Task: estimate the PBEsol result for Cs2RbWO3F3 [R3].
Answer: isotropic shear modulus μ (Hill approximation) 14.53 GPa, E_VRH 38.22 GPa, C11 53.35 GPa, C12 22.85 GPa, C13 27.82 GPa and C33 46.64 GPa

Q: What does PET-MAD-S 1.6 (machine-learned potential) give for ordered Mo2Si0.25Ge0.75 [P422]?
A: The isotropic shear modulus μ (Hill approximation) is 98.57 GPa, the E_VRH is 253.9 GPa, the highest zone-center phonon frequency of the computed cell is 413.8 cm^-1, the ΔH_mix relative to Mo2Si (I4/mcm) and Mo2Ge (I4/mcm) is 1.777 meV per atom, the Hill-averaged Poisson ratio is 0.288 and the vL (polycrystal) is 5.940 km/s.

Task: estimate the SevenNet-0 (machine-learned potential) result for Sc3Sb2Te [P-3m1].
Answer: isotropic shear modulus μ (Hill approximation) 21.34 GPa, E_VRH 56.78 GPa, C11 79.57 GPa, C12 34.27 GPa, C13 49.25 GPa and C33 81.77 GPa

Q: What does MACE-MPA-0 (machine-learned potential) give for NbMoNi4Si6 [Pm] (remark: doubtful: it relaxed to a cell whose proportions differ from the given one's by over 8%)?
A: The isotropic shear modulus μ (Hill approximation) is 43.25 GPa, the E_VRH is 119.1 GPa, the highest zone-center phonon frequency of the computed cell is 383.6 cm^-1, the ΔH_mix relative to MoNi2Si3 (R3m) and NbNi2Si3 (R3m) is -25.95 meV per atom, the Hill-averaged Poisson ratio is 0.377 and the vL (polycrystal) is 6.095 km/s.